Simulation summary

Calculations on Zr replacing Sc (Zr_{Sc}) (14-fold site) in Sc5Ge3 (Fmmm) (1 in 20) with r²SCAN yield a density of states within about 0.4 eV of the Fermi level of 0.947 states/eV per atom.

Calculations on P replacing C (P_{C}) in ZnMn2C (R-3m) (1 in 7) with r²SCAN yield a substitution energy of 1.1 eV.

Calculations on TlZnCsF4 (Fmm2) with HSE06 yield a calculated band gap of 5.5 eV.

With HISS, we obtain for In5ZnPd6 (C2/m) a calculated band gap of 0.0 eV.

With r2SCAN+D3(BJ), we obtain for Sr2OPo (P4/nmm) a hole mass (harmonic mean over directions) of 0.639 m_e.

With HISS, we obtain for a neutral Al vacancy (site 1 of 2) in Ti5Cu3Al2 (P3m1) (40-atom cell) a density of states within about 0.4 eV of the Fermi level of 0.510 states/eV per atom.

With HSE12s, we obtain for a (010)-oriented film of InRuZr (about 12 Å thick ({001} on the underlying tetragonal axes), with Ga for the outermost In) a work function of 3.2 eV.

With r²SCAN, we obtain for a neutral vacant Cs site (Va_{Cs}) (site 1 of 2) in Sn2Cs2O3 (R-3m) (28-atom cell, from the pure elements) a defect formation energy of 3.0 eV.

With r2SCAN+rVV10, we obtain for LaCoPdSb2 (P4/nmm) an energy of formation of -0.8 eV per atom.

Calculations on Ce substituting for Y in M-YTaO4 (C2/c) (1 in 4) with r²SCAN (remark: doubtful: it includes the strain energy of another functional's geometry) yield a substitution energy of 0.7 eV.

With N12, we obtain for a neutral vacant Ge site (Va_{Ge}) (site 7 of 10) in Ge5Si2 (Cm) (42-atom cell) (remark: doubtful) a net spin moment of the cell of 0.253 μB and a largest spin moment on one atom of 0.049 μB.

Calculations on Zn replacing Ge (Zn_{Ge}) in scheelite-type hafnium germanate (1 in 4) with PBEsol yield a net spin moment of the cell of 2 μB and a largest spin moment on one atom of 0.271 μB.

Calculations on a (100)-oriented surface of BiScS3 (P21/m) (6.1 Å film) with HISS+SOC yield an ionization potential of 6.7 eV.

Calculations on a neutral vacant Co site (Va_{Co}) in ZnCoSr2O2Se2 (Cm) (32-atom cell) with r²SCAN (remark: doubtful: the moment doesn't fit the electron count, so bands are partly filled on this k-mesh) yield a net spin moment of the cell of 3.444 μB and a largest spin moment on one atom of 2.396 μB.

With r²SCAN, we obtain for AgCsS3 (C2/c) an energy of formation of -0.6 eV per atom.

Calculations on Fe2CoPtNi2 (P4mm) with MACE-MPA-0 (machine-learned potential) yield an energy of formation of 0.0 eV per atom.